{"compound": "NaTl2VBr6", "space_group": "R-3, no. 148", "method": "r2SCAN+U+rVV10", "enthalpy of formation [eV atom⁻¹]": -1.15}
{"compound": "Fe5Pt3", "space_group": "Cmmm", "method": "r²SCAN", "enthalpy of formation [eV atom⁻¹]": -0.24}
{"compound": "C8H20N2NiO6", "space_group": "P21/c, no. 14", "method": "r2SCAN+rVV10", "enthalpy of formation [eV atom⁻¹]": -0.52}
{"compound": "Ca4LaPd2", "space_group": "P21/m", "method": "r²SCAN", "enthalpy of formation [eV atom⁻¹]": -0.39}
{"compound": "Zr(HPO4)2", "space_group": "I41cd", "method": "r²SCAN", "enthalpy of formation [eV atom⁻¹]": -2.44, "experimental value": "Zr(HPO4)2 (phase not stated): formation enthalpy = -2.5256 eV/atom (298 K)"}
{"compound": "CsBiBeS3", "space_group": "P21/m, no. 11", "method": "r2SCAN+rVV10", "enthalpy of formation [eV atom⁻¹]": -0.98}
{"compound": "PuSb4O12", "space_group": "Im-3, no. 204", "method": "r²SCAN", "enthalpy of formation [eV atom⁻¹]": -1.79}
{"compound": "V2CoIr9", "space_group": "P4/mmm, no. 123", "method": "r²SCAN", "enthalpy of formation [eV atom⁻¹]": -0.35}
{"compound": "Sr6Au5As", "space_group": "Immm, no. 71", "method": "r²SCAN", "enthalpy of formation [eV atom⁻¹]": -0.87}
{"compound": "Sr5Au2Bi5", "space_group": "C2/m", "method": "r2SCAN+rVV10", "enthalpy of formation [eV atom⁻¹]": -0.89}
{"compound": "Na3AgNp3S8", "space_group": "R-3m, no. 166", "method": "r²SCAN", "enthalpy of formation [eV atom⁻¹]": -1.56}
{"compound": "HfRh3B", "space_group": "Pm-3m, no. 221", "method": "r²SCAN", "enthalpy of formation [eV atom⁻¹]": -0.82}
{"compound": "Sc6CuAu5", "space_group": "Cmmm", "method": "r²SCAN", "enthalpy of formation [eV atom⁻¹]": -0.76}
{"compound": "C10H13NO4", "space_group": "P-1", "method": "r2SCAN+rVV10", "enthalpy of formation [eV atom⁻¹]": -0.35}
{"compound": "LaNi2GaGe", "space_group": "P4/nmm, no. 129", "method": "r²SCAN", "enthalpy of formation [eV atom⁻¹]": -0.66}
{"compound": "Sc3Te4", "space_group": "R3m, no. 160", "method": "r2SCAN+rVV10", "enthalpy of formation [eV atom⁻¹]": -1.37}